Calculated properties

According to PBEsol, the (11-20) face of trigonal InGa2As3 (indium gallium arsenide) (No. 156) (4.1 Å film) has an ionization potential of 5.23 eV.

According to rSCAN, a sheet of alpha-SnO (P4/nmm) (4 layers) has an ionization potential of 4.42 eV. Experiment gives SnO (P4/nmm) an ionisation energy of 4.65 eV (film, p-type, measured in air, photoelectron spectroscopy in air).

At the HSE06@PBE level, the (010) face of monoclinic LiSbSe2 (No. 8) (11.2 Å film) shows an ionization potential of 4.75 eV.

According to r2SCAN+D4, the (11-20) face of trigonal Mg3ZnO4 (magnesium zinc oxide) (No. 156) (6.6 Å film) has an ionization potential of 5.73 eV.

According to revPBE+D3(BJ), the (0001) face of ilmenite MgSnO3 (9.4 Å film) has an ionization potential of 6.28 eV.

According to PBE+D3(BJ), an atomically thin sheet of trigonal SnSSe (No. 156) (3 layers) (remark: doubtful) has an ionization potential of 6.00 eV.

At the PBEsol level, the (11-20) face of rhombohedral NaMoO2 (sodium molybdenum oxide) (No. 166) (5.6 Å film) shows an ionization potential of 2.07 eV.

At the PBEsol level, the (0001) face of corundum-type In2O3 (9.7 Å film) shows an ionization potential of 6.54 eV. In the lab, In2O3 (Ia-3) shows an ionisation energy of 8.15 eV.

At the RPBE+D3 level, an atomically thin sheet of hexagonal GaS (gallium sulfide) (No. 186) (3 layers) shows an ionization potential of 5.54 eV. In the lab, GaS (P63/mmc) shows an ionisation energy of 6.5 eV.

According to PBE+D3(BJ), a sheet of CuI (P3m1) (3 layers) has an ionization potential of 4.73 eV. In experiments on CuI (F-43m), the ionisation energy is 6 eV (photoemission threshold).

At the HSE06@PBE level, the (11-20) face of trigonal Si3Ge2Sn (No. 156) (4.0 Å film, hydrogen-capped) shows an ionization potential of 5.38 eV.

According to r2SCAN+rVV10, a sheet of SnPt2S6 (C2/m) (2 layers) has an ionization potential of 6.39 eV.

At the HSE06@PBE level, the (11-20) face of rhombohedral GaAlP2 (gallium aluminum phosphide) (No. 160) (3.9 Å film) shows an ionization potential of 6.31 eV.

According to PBE+D3(BJ), an atomically thin sheet of orthorhombic AuAlSe2 (gold aluminum selenide) (No. 31) (2 layers) has an ionization potential of 4.81 eV.

According to PBEsol, the (010) face of α-SnS (8.1 Å film) has an ionization potential of 5.16 eV. Experimentally, SnS (Pnma) has an ionisation energy of 4.71 eV (single crystal, 300 K, XPS).

According to r²SCAN, the (111) face of diamond-cubic Ge (No. 227) (13.3 Å film, hydrogen-capped) has an ionization potential of 4.58 eV.